Task: estimate the r2SCAN+D3(BJ) result for SiP (R3m).
Answer: formation enthalpy -0.2 eV atom⁻¹
Experiment gives SiP (Cmc21) a formation enthalpy of -15 kcal/mol.

Task: estimate the r²SCAN result for Mg2Zn3Se3TeS (Cm).
Answer: formation enthalpy -1.0 eV atom⁻¹